At the RPA (VASP) level, oxygen on a monolayer of Co on Ni(111) at +3% strain shows a O adsorption energy at 1/4 ML of -2.63 eV and a O adsorption energy from 1/4 to 1/2 ML of -1.67 eV.

At the BEEF-vdW (VASP, free layers: 2, k points: 12, layers: 4) level, an O adlayer on a monolayer Rh film on the Pt(111) substrate shows a O adsorption energy at 1/4 ML of -2.32 eV and a change in work function at 1/4 ML of 0.41 eV.

According to the mean of r2SCAN and BEEF-vdW, O-covered Ni(111) under a strain of +1% has a O adsorption energy at 1/4 ML of -2.42 eV, a change in work function at 1/4 ML of 0.92 eV and an energy of swapping the top two layers under oxygen of 0.00 eV/atom.

At the HSE06 (our DFT code, free layers: 2, k points: 16, layers: 6) level, oxygen on Ir(111) at +2% strain shows a O adsorption energy at 1/4 ML of -1.78 eV and a change in work function at 1/4 ML of 0.23 eV.

At the HSE06 (our DFT code, free layers: 4, k points: 12, layers: 6) level, oxygen on Pd(111) at +10% strain shows a O adsorption energy at 1/4 ML of -1.31 eV and a change in work function at 1/4 ML of 0.41 eV.

According to RPA (VASP, free layers: 2, layers: 4), O adsorbed on a Pt/Cu/Pt(111) sandwich structure strained by -1% has a O adsorption energy at 1/4 ML of -0.74 eV and a O adsorption energy from 1/4 to 1/2 ML of -0.09 eV.

At the the mean of r2SCAN and BEEF-vdW level, oxygen chemisorbed on a one-atom-thick copper overlayer on ruthenium on the (111) face of rhodium shows a O adsorption energy at 1/4 ML of -2.01 eV, a O adsorption energy from 1/4 to 1/2 ML of -0.79 eV and an energy of swapping the top two layers under oxygen of -0.074 eV/atom.

According to the mean of r2SCAN and BEEF-vdW, oxygen on a monolayer of Tc on Re on Tc(0001) at +1% strain has a O adsorption energy at 1/4 ML of -3.65 eV, a O adsorption energy from 1/4 to 1/2 ML of -3.42 eV, a O adsorption energy from 1/2 to 1 ML of -2.86 eV, a change in work function at 1/4 ML of 0.32 eV, a upright O vibration at 1/4 ML of 502 cm⁻¹ and an energy of swapping the top two layers under oxygen of 0.21 eV/atom.